- GdNbO4 [P2/c], (001) surface, 10.6 Å film: r²SCAN IP 7.37 eV